First-principles data

According to G0W0@ωB97X-D3(BJ)//ωB97X-D3(BJ), gaseous Ir(PF3)4 (name: tetrakis(trifluorophosphine)iridium) (remark: not checked against measurements) has a negative of the energy of occupied level 7 relative to vacuum, counted from the highest, degenerate levels grouped of 13.6 eV, a negative of the energy of occupied level 8 relative to vacuum, counted from the highest, degenerate levels grouped of 13.8 eV, a negative of the energy of occupied level 9 relative to vacuum, counted from the highest, degenerate levels grouped of 14.7 eV, a negative of the energy of occupied level 10 relative to vacuum, counted from the highest, degenerate levels grouped of 15.0 eV, a negative of the energy of occupied level 11 relative to vacuum, counted from the highest, degenerate levels grouped of 15.7 eV and a negative of the energy of occupied level 12 relative to vacuum, counted from the highest, degenerate levels grouped of 15.8 eV. At the G0W0@ωB97X-D3(BJ)//ωB97X-D3(BJ) level, gaseous GeCl3(NC4H8) (name: trichloro(pyrrolidino)germane) shows a negative of the energy of occupied level 7 relative to vacuum, counted from the highest, degenerate levels grouped of 12.7 eV, a negative of the energy of occupied level 8 relative to vacuum, counted from the highest, degenerate levels grouped of 13.4 eV, a negative of the energy of occupied level 9 relative to vacuum, counted from the highest, degenerate levels grouped of 13.6 eV, a negative of the energy of occupied level 10 relative to vacuum, counted from the highest, degenerate levels grouped of 14.0 eV, a negative of the energy of occupied level 11 relative to vacuum, counted from the highest, degenerate levels grouped of 14.4 eV and a negative of the energy of occupied level 12 relative to vacuum, counted from the highest, degenerate levels grouped of 14.7 eV. At the G0W0@ωB97X-D3(BJ)//ωB97X-D3(BJ) level, gaseous AlCl(NMe2) (name: chloro(dimethylamido)aluminium) (remark: not checked against measurements) shows a negative of the energy of occupied level 7 relative to vacuum, counted from the highest, degenerate levels grouped of 14.1 eV, a negative of the energy of occupied level 8 relative to vacuum, counted from the highest, degenerate levels grouped of 14.1 eV, a negative of the energy of occupied level 9 relative to vacuum, counted from the highest, degenerate levels grouped of 15.3 eV, a negative of the energy of occupied level 10 relative to vacuum, counted from the highest, degenerate levels grouped of 15.7 eV, a negative of the energy of occupied level 11 relative to vacuum, counted from the highest, degenerate levels grouped of 16.4 eV and a negative of the energy of occupied level 12 relative to vacuum, counted from the highest, degenerate levels grouped of 20.5 eV. At the G0W0@ωB97X-D3(BJ)//ωB97X-D3(BJ) level, gaseous BH(NMe3) (name: hydrido(trimethylamine)boron) (remark: a ground state's spin is unsure) shows a negative of the energy of occupied level 7 relative to vacuum, counted from the highest, degenerate levels grouped of 17.2 eV and a negative of the energy of occupied level 8 relative to vacuum, counted from the highest, degenerate levels grouped of 18.4 eV. According to G0W0@ωB97X-D3(BJ)//ωB97X-D3(BJ), gaseous SiF (name: fluorosilylidyne radical) (remark: not checked against measurements) has a negative of the energy of occupied level 7 relative to vacuum, counted from the highest, degenerate levels grouped of 37.3 eV. According to G0W0@ωB97X-D3(BJ)//ωB97X-D3(BJ), gaseous ScCl3(AsH3) (name: (arsine)trichloroscandium) (remark: not checked against measurements) has a negative of the energy of occupied level 7 relative to vacuum, counted from the highest, degenerate levels grouped of 22.4 eV and a negative of the energy of occupied level 8 relative to vacuum, counted from the highest, degenerate levels grouped of 23.9 eV. According to G0W0@ωB97X-D3(BJ)//ωB97X-D3(BJ), gaseous MoO2Br (name: bromodioxomolybdenum) (remark: not checked against measurements) has a negative of the energy of occupied level 7 relative to vacuum, counted from the highest, degenerate levels grouped of 13.7 eV, a negative of the energy of occupied level 8 relative to vacuum, counted from the highest, degenerate levels grouped of 14.1 eV, a negative of the energy of occupied level 9 relative to vacuum, counted from the highest, degenerate levels grouped of 14.3 eV, a negative of the energy of occupied level 10 relative to vacuum, counted from the highest, degenerate levels grouped of 14.8 eV, a negative of the energy of occupied level 11 relative to vacuum, counted from the highest, degenerate levels grouped of 15.1 eV and a negative of the energy of occupied level 12 relative to vacuum, counted from the highest, degenerate levels grouped of 24.5 eV. According to G0W0@ωB97X-D3(BJ)//ωB97X-D3(BJ), gaseous Se(CF3) (name: (trifluoromethyl)selenium) (remark: not checked against measurements) has a negative of the energy of occupied level 7 relative to vacuum, counted from the highest, degenerate levels grouped of 16.2 eV, a negative of the energy of occupied level 8 relative to vacuum, counted from the highest, degenerate levels grouped of 17.2 eV, a negative of the energy of occupied level 9 relative to vacuum, counted from the highest, degenerate levels grouped of 18.7 eV, a negative of the energy of occupied level 10 relative to vacuum, counted from the highest, degenerate levels grouped of 19.0 eV, a negative of the energy of occupied level 11 relative to vacuum, counted from the highest, degenerate levels grouped of 20.6 eV and a negative of the energy of occupied level 12 relative to vacuum, counted from the highest, degenerate levels grouped of 22.4 eV. At the G0W0@ωB97X-D3(BJ)//ωB97X-D3(BJ) level, gaseous GeH2Et2 (name: diethylgermane) shows a negative of the energy of occupied level 7 relative to vacuum, counted from the highest, degenerate levels grouped of 15.3 eV, a negative of the energy of occupied level 8 relative to vacuum, counted from the highest, degenerate levels grouped of 15.6 eV and a negative of the energy of occupied level 9 relative to vacuum, counted from the highest, degenerate levels grouped of 17.2 eV. According to G0W0@ωB97X-D3(BJ)//ωB97X-D3(BJ), gaseous BH3(thf) (name: trihydrido(tetrahydrofuran)boron) has a negative of the energy of occupied level 7 relative to vacuum, counted from the highest, degenerate levels grouped of 15.1 eV, a negative of the energy of occupied level 8 relative to vacuum, counted from the highest, degenerate levels grouped of 15.7 eV, a negative of the energy of occupied level 9 relative to vacuum, counted from the highest, degenerate levels grouped of 16.6 eV, a negative of the energy of occupied level 10 relative to vacuum, counted from the highest, degenerate levels grouped of 18.0 eV and a negative of the energy of occupied level 11 relative to vacuum, counted from the highest, degenerate levels grouped of 19.0 eV. According to G0W0@ωB97X-D3(BJ)//ωB97X-D3(BJ), gaseous CoOCl2 (name: dichlorooxocobalt) (remark: not checked against measurements) has a negative of the energy of occupied level 7 relative to vacuum, counted from the highest, degenerate levels grouped of 12.3 eV, a negative of the energy of occupied level 8 relative to vacuum, counted from the highest, degenerate levels grouped of 12.5 eV, a negative of the energy of occupied level 9 relative to vacuum, counted from the highest, degenerate levels grouped of 12.7 eV, a negative of the energy of occupied level 10 relative to vacuum, counted from the highest, degenerate levels grouped of 13.2 eV, a negative of the energy of occupied level 11 relative to vacuum, counted from the highest, degenerate levels grouped of 13.3 eV and a negative of the energy of occupied level 12 relative to vacuum, counted from the highest, degenerate levels grouped of 13.5 eV. At the G0W0@ωB97X-D3(BJ)//ωB97X-D3(BJ) level, gaseous CoCp(C2Me2) (name: (2-butyne)(cyclopentadienyl)cobalt) (remark: not checked against measurements; a ground state's spin is unsure) shows a negative of the energy of occupied level 7 relative to vacuum, counted from the highest, degenerate levels grouped of 9.1 eV, a negative of the energy of occupied level 8 relative to vacuum, counted from the highest, degenerate levels grouped of 9.6 eV, a negative of the energy of occupied level 9 relative to vacuum, counted from the highest, degenerate levels grouped of 10.0 eV, a negative of the energy of occupied level 10 relative to vacuum, counted from the highest, degenerate levels grouped of 10.0 eV, a negative of the energy of occupied level 11 relative to vacuum, counted from the highest, degenerate levels grouped of 10.1 eV and a negative of the energy of occupied level 12 relative to vacuum, counted from the highest, degenerate levels grouped of 10.4 eV. According to G0W0@ωB97X-D3(BJ)//ωB97X-D3(BJ), gaseous Cu(OH) (name: hydroxocopper) (remark: not checked against measurements) has a negative of the energy of occupied level 7 relative to vacuum, counted from the highest, degenerate levels grouped of 14.7 eV and a negative of the energy of occupied level 8 relative to vacuum, counted from the highest, degenerate levels grouped of 28.4 eV. At the G0W0@ωB97X-D3(BJ)//ωB97X-D3(BJ) level, gaseous Ge(hmds)(OH) (name: (bis(trimethylsilyl)amido)(hydroxo)germanium) shows a negative of the energy of occupied level 7 relative to vacuum, counted from the highest, degenerate levels grouped of 11.8 eV, a negative of the energy of occupied level 8 relative to vacuum, counted from the highest, degenerate levels grouped of 12.5 eV, a negative of the energy of occupied level 9 relative to vacuum, counted from the highest, degenerate levels grouped of 13.2 eV, a negative of the energy of occupied level 10 relative to vacuum, counted from the highest, degenerate levels grouped of 13.6 eV, a negative of the energy of occupied level 11 relative to vacuum, counted from the highest, degenerate levels grouped of 13.6 eV and a negative of the energy of occupied level 12 relative to vacuum, counted from the highest, degenerate levels grouped of 13.7 eV. According to G0W0@ωB97X-D3(BJ)//ωB97X-D3(BJ), gaseous AsF2 (name: arsenic difluoride) (remark: not checked against measurements) has a negative of the energy of occupied level 7 relative to vacuum, counted from the highest, degenerate levels grouped of 16.4 eV, a negative of the energy of occupied level 8 relative to vacuum, counted from the highest, degenerate levels grouped of 17.2 eV, a negative of the energy of occupied level 9 relative to vacuum, counted from the highest, degenerate levels grouped of 20.7 eV, a negative of the energy of occupied level 10 relative to vacuum, counted from the highest, degenerate levels grouped of 21.7 eV, a negative of the energy of occupied level 11 relative to vacuum, counted from the highest, degenerate levels grouped of 36.6 eV and a negative of the energy of occupied level 12 relative to vacuum, counted from the highest, degenerate levels grouped of 37.3 eV. At the G0W0@ωB97X-D3(BJ)//ωB97X-D3(BJ) level, gaseous Nb(NtBu)Br (name: bromo(tert-butylimido)niobium) (remark: not checked against measurements) shows a negative of the energy of occupied level 7 relative to vacuum, counted from the highest, degenerate levels grouped of 11.3 eV, a negative of the energy of occupied level 8 relative to vacuum, counted from the highest, degenerate levels grouped of 12.3 eV, a negative of the energy of occupied level 9 relative to vacuum, counted from the highest, degenerate levels grouped of 12.4 eV, a negative of the energy of occupied level 10 relative to vacuum, counted from the highest, degenerate levels grouped of 13.1 eV, a negative of the energy of occupied level 11 relative to vacuum, counted from the highest, degenerate levels grouped of 13.9 eV and a negative of the energy of occupied level 12 relative to vacuum, counted from the highest, degenerate levels grouped of 15.2 eV. At the G0W0@ωB97X-D3(BJ)//ωB97X-D3(BJ) level, gaseous c-C5F8 (name: octafluorocyclopentene) shows a negative of the energy of occupied level 7 relative to vacuum, counted from the highest, degenerate levels grouped of 16.9 eV, a negative of the energy of occupied level 8 relative to vacuum, counted from the highest, degenerate levels grouped of 17.4 eV, a negative of the energy of occupied level 9 relative to vacuum, counted from the highest, degenerate levels grouped of 17.8 eV, a negative of the energy of occupied level 10 relative to vacuum, counted from the highest, degenerate levels grouped of 18.4 eV, a negative of the energy of occupied level 11 relative to vacuum, counted from the highest, degenerate levels grouped of 19.7 eV and a negative of the energy of occupied level 12 relative to vacuum, counted from the highest, degenerate levels grouped of 20.0 eV. At the G0W0@ωB97X-D3(BJ)//ωB97X-D3(BJ) level, gaseous PMe2(OSiMe3) (name: dimethyl(trimethylsiloxy)phosphine) shows a negative of the energy of occupied level 7 relative to vacuum, counted from the highest, degenerate levels grouped of 13.3 eV, a negative of the energy of occupied level 8 relative to vacuum, counted from the highest, degenerate levels grouped of 13.6 eV, a negative of the energy of occupied level 9 relative to vacuum, counted from the highest, degenerate levels grouped of 14.0 eV, a negative of the energy of occupied level 10 relative to vacuum, counted from the highest, degenerate levels grouped of 14.4 eV, a negative of the energy of occupied level 11 relative to vacuum, counted from the highest, degenerate levels grouped of 14.6 eV and a negative of the energy of occupied level 12 relative to vacuum, counted from the highest, degenerate levels grouped of 14.9 eV. According to G0W0@ωB97X-D3(BJ)//ωB97X-D3(BJ), gaseous SiEt(NMe2)3 (name: tris(dimethylamino)(ethyl)silane) has a negative of the energy of occupied level 7 relative to vacuum, counted from the highest, degenerate levels grouped of 12.3 eV, a negative of the energy of occupied level 8 relative to vacuum, counted from the highest, degenerate levels grouped of 12.7 eV, a negative of the energy of occupied level 9 relative to vacuum, counted from the highest, degenerate levels grouped of 13.0 eV, a negative of the energy of occupied level 10 relative to vacuum, counted from the highest, degenerate levels grouped of 13.6 eV, a negative of the energy of occupied level 11 relative to vacuum, counted from the highest, degenerate levels grouped of 14.4 eV and a negative of the energy of occupied level 12 relative to vacuum, counted from the highest, degenerate levels grouped of 14.6 eV. According to G0W0@ωB97X-D3(BJ)//ωB97X-D3(BJ), gaseous TiCl(OH)2 (name: chlorodihydroxotitanium) (remark: not checked against measurements) has a negative of the energy of occupied level 7 relative to vacuum, counted from the highest, degenerate levels grouped of 12.9 eV, a negative of the energy of occupied level 8 relative to vacuum, counted from the highest, degenerate levels grouped of 17.1 eV, a negative of the energy of occupied level 9 relative to vacuum, counted from the highest, degenerate levels grouped of 17.6 eV, a negative of the energy of occupied level 10 relative to vacuum, counted from the highest, degenerate levels grouped of 23.8 eV and a negative of the energy of occupied level 11 relative to vacuum, counted from the highest, degenerate levels grouped of 30.6 eV. According to G0W0@ωB97X-D3(BJ)//ωB97X-D3(BJ), gaseous AsI3 (name: arsenic triiodide) (remark: not checked against measurements) has a negative of the energy of occupied level 7 relative to vacuum, counted from the highest, degenerate levels grouped of 21.3 eV and a negative of the energy of occupied level 8 relative to vacuum, counted from the highest, degenerate levels grouped of 23.2 eV. At the G0W0@ωB97X-D3(BJ)//ωB97X-D3(BJ) level, gaseous Co(CO)(NO)(thf) (name: carbonyl(nitrosyl)(tetrahydrofuran)cobalt) (remark: not checked against measurements; spin-contaminated) shows a negative of the energy of occupied level 7 relative to vacuum, counted from the highest, degenerate levels grouped of 8.6 eV, a negative of the energy of occupied level 8 relative to vacuum, counted from the highest, degenerate levels grouped of 9.5 eV, a negative of the energy of occupied level 9 relative to vacuum, counted from the highest, degenerate levels grouped of 11.3 eV, a negative of the energy of occupied level 10 relative to vacuum, counted from the highest, degenerate levels grouped of 11.4 eV, a negative of the energy of occupied level 11 relative to vacuum, counted from the highest, degenerate levels grouped of 13.2 eV and a negative of the energy of occupied level 12 relative to vacuum, counted from the highest, degenerate levels grouped of 13.3 eV. At the G0W0@ωB97X-D3(BJ)//ωB97X-D3(BJ) level, gaseous RhI3 (name: rhodium triiodide) (remark: not checked against measurements; a ground state's spin is unsure) shows a negative of the energy of occupied level 7 relative to vacuum, counted from the highest, degenerate levels grouped of 11.9 eV, a negative of the energy of occupied level 8 relative to vacuum, counted from the highest, degenerate levels grouped of 20.9 eV and a negative of the energy of occupied level 9 relative to vacuum, counted from the highest, degenerate levels grouped of 21.5 eV. According to G0W0@ωB97X-D3(BJ)//ωB97X-D3(BJ), gaseous LaCp (name: (cyclopentadienyl)lanthanum) (remark: not checked against measurements; a ground state's spin is unsure; spin-contaminated) has a negative of the energy of occupied level 7 relative to vacuum, counted from the highest, degenerate levels grouped of 17.9 eV, a negative of the energy of occupied level 8 relative to vacuum, counted from the highest, degenerate levels grouped of 22.3 eV, a negative of the energy of occupied level 9 relative to vacuum, counted from the highest, degenerate levels grouped of 24.6 eV, a negative of the energy of occupied level 10 relative to vacuum, counted from the highest, degenerate levels grouped of 25.2 eV and a negative of the energy of occupied level 11 relative to vacuum, counted from the highest, degenerate levels grouped of 27.3 eV. At the G0W0@ωB97X-D3(BJ)//ωB97X-D3(BJ) level, gaseous GeHBr3 (name: tribromogermane) (remark: not checked against measurements) shows a negative of the energy of occupied level 7 relative to vacuum, counted from the highest, degenerate levels grouped of 24.5 eV and a negative of the energy of occupied level 8 relative to vacuum, counted from the highest, degenerate levels grouped of 25.3 eV. According to G0W0@ωB97X-D3(BJ)//ωB97X-D3(BJ), gaseous Mo(NtBu)Br (name: bromo(tert-butylimido)molybdenum) (remark: not checked against measurements) has a negative of the energy of occupied level 7 relative to vacuum, counted from the highest, degenerate levels grouped of 10.7 eV, a negative of the energy of occupied level 8 relative to vacuum, counted from the highest, degenerate levels grouped of 11.1 eV, a negative of the energy of occupied level 9 relative to vacuum, counted from the highest, degenerate levels grouped of 11.4 eV, a negative of the energy of occupied level 10 relative to vacuum, counted from the highest, degenerate levels grouped of 12.7 eV, a negative of the energy of occupied level 11 relative to vacuum, counted from the highest, degenerate levels grouped of 13.2 eV and a negative of the energy of occupied level 12 relative to vacuum, counted from the highest, degenerate levels grouped of 13.5 eV. At the G0W0@ωB97X-D3(BJ)//ωB97X-D3(BJ) level, gaseous Rh(OAc)3 (name: tris(acetato)rhodium) (remark: not checked against measurements) shows a negative of the energy of occupied level 7 relative to vacuum, counted from the highest, degenerate levels grouped of 12.8 eV, a negative of the energy of occupied level 8 relative to vacuum, counted from the highest, degenerate levels grouped of 13.8 eV, a negative of the energy of occupied level 9 relative to vacuum, counted from the highest, degenerate levels grouped of 14.3 eV, a negative of the energy of occupied level 10 relative to vacuum, counted from the highest, degenerate levels grouped of 14.7 eV, a negative of the energy of occupied level 11 relative to vacuum, counted from the highest, degenerate levels grouped of 16.0 eV and a negative of the energy of occupied level 12 relative to vacuum, counted from the highest, degenerate levels grouped of 16.2 eV. At the G0W0@ωB97X-D3(BJ)//ωB97X-D3(BJ) level, gaseous BBr3(CO) (name: tribromo(carbonyl)boron) shows a negative of the energy of occupied level 7 relative to vacuum, counted from the highest, degenerate levels grouped of 18.6 eV and a negative of the energy of occupied level 8 relative to vacuum, counted from the highest, degenerate levels grouped of 19.7 eV. At the G0W0@ωB97X-D3(BJ)//ωB97X-D3(BJ) level, gaseous ReH3 (name: rhenium trihydride) (remark: not checked against measurements; a ground state's spin is unsure) shows a negative of the energy of occupied level 7 relative to vacuum, counted from the highest, degenerate levels grouped of 11.8 eV, a negative of the energy of occupied level 8 relative to vacuum, counted from the highest, degenerate levels grouped of 12.7 eV, a negative of the energy of occupied level 9 relative to vacuum, counted from the highest, degenerate levels grouped of 13.1 eV and a negative of the energy of occupied level 10 relative to vacuum, counted from the highest, degenerate levels grouped of 14.0 eV. According to G0W0@ωB97X-D3(BJ)//ωB97X-D3(BJ), gaseous NbI2 (name: niobium diiodide) (remark: not checked against measurements) has a negative of the energy of occupied level 7 relative to vacuum, counted from the highest, degenerate levels grouped of 12.2 eV and a negative of the energy of occupied level 8 relative to vacuum, counted from the highest, degenerate levels grouped of 20.8 eV. According to G0W0@ωB97X-D3(BJ)//ωB97X-D3(BJ), gaseous MnCp(CO)2(PH3) (name: dicarbonyl(cyclopentadienyl)(phosphine)manganese) (remark: not checked against measurements) has a negative of the energy of occupied level 7 relative to vacuum, counted from the highest, degenerate levels grouped of 13.3 eV, a negative of the energy of occupied level 8 relative to vacuum, counted from the highest, degenerate levels grouped of 13.5 eV, a negative of the energy of occupied level 9 relative to vacuum, counted from the highest, degenerate levels grouped of 14.1 eV, a negative of the energy of occupied level 10 relative to vacuum, counted from the highest, degenerate levels grouped of 14.1 eV, a negative of the energy of occupied level 11 relative to vacuum, counted from the highest, degenerate levels grouped of 14.1 eV and a negative of the energy of occupied level 12 relative to vacuum, counted from the highest, degenerate levels grouped of 14.7 eV. According to G0W0@ωB97X-D3(BJ)//ωB97X-D3(BJ), gaseous EtCHO (name: propanal) has a negative of the energy of occupied level 7 relative to vacuum, counted from the highest, degenerate levels grouped of 16.3 eV, a negative of the energy of occupied level 8 relative to vacuum, counted from the highest, degenerate levels grouped of 16.9 eV and a negative of the energy of occupied level 9 relative to vacuum, counted from the highest, degenerate levels grouped of 19.1 eV.